PET-MAD-S 1.6 (machine-learned potential) gives In6P2As3Sb in P3m1 a bulk modulus of 56 GPa.
SCAN gives TiPt$_{2}$Ni in P4/mmm, #123 (remark: doubtful: it includes the strain energy of another functional's geometry) a formation energy of -0.96 eV/atom.
HSE06 predicts that Mo2RuAl in Immm has a lowest optical phonon at the zone centre (negative if imaginary) of 146.8 cm⁻¹.
r²SCAN gives defect chalcopyrite magnesium gallium selenide a static dielectric constant of 8.7.